First-principles data

With PBEsol ΔSCF on r2SCAN+rVV10 geometries, we obtain for a surface Zr atom (bonded to 6 O, and to Cl of the adsorbate; 1.3 Å below the adsorbate-free surface's top heavy atom; one of 3 alike) beside reacted SOCl2 (split into ClOS (on O and Zr) and Cl (on Zr)) on bare m-ZrO₂(1̄11) surface (θ = 0.75 nm⁻²) (remark: its lab check passed, but had no case like this; other products may be lower; less sure for a transition metal in a compound) a core-level Zr 3d5/2 binding-energy shift (relative to the substrate's own line) of 0.06 eV.